First-principles data

formula, space group, case, functional, result
CrGa4, Im-3m, "(100) surface plane, a half-occupied layer of Cr termination above 4 Ga", DFT-r2SCAN, outward relaxation of surface Cr atoms relative to the slab center -0.07 Å
F6K2NaNi, I4/mmm, "(110) surface plane, F termination above 2 K, from the bulk band edges", r2SCAN+U, conduction band minimum below the vacuum level 5.30 eV